{"compound": "CdHg4S2Se3", "space_group": "Cm", "method": "DFT-PBEsol", "energy of mixing from Cd5S2Se3 and Hg5S2Se3 in the Cm structure [meV/atom]": -3.023}